Computed values

CdZnF4 in Cmmm, at 9 GPa by PET-MAD-S 1.6+D3(BJ) (machine-learned potential) => lowest optical phonon at the zone centre (negative if imaginary) -98.72 cm⁻¹
bismuth trisulfide in R-3m, #166, +1.5% biaxial strain in the (0001) plane, other dimensions held by PET-MAD-S 1.6+D3(BJ) (machine-learned potential) => lowest optical phonon at the zone centre (negative if imaginary) 38.59 cm⁻¹